crystal; space group; method; remark; mixing enthalpy with respect to P-1 CuV2O6 and P-1 CuNb2O6 [meV atom⁻¹]
CuNbO6V; P1; MACE-MPA-0 (machine-learned potential); doubtful: the cell and its end members may not have kept one structure; 27.99